Q: What does HSE06 give for a carbon–carbon defect pair (CO–CO) in α-alumina (space group No. 167) (charge +1, spin 1/2, about C1 symmetry, nucleus: Al with 5 O at 1.86 to 1.98 Å and 1 C at 2.04 Å, 2.04 Å from the atom with the most spin) (remark: the sign means little, as η is near 1)?
A: The quadrupole coupling eQVzz/h of ²⁷Al is 3.62 MHz and the field-gradient asymmetry η is 0.97.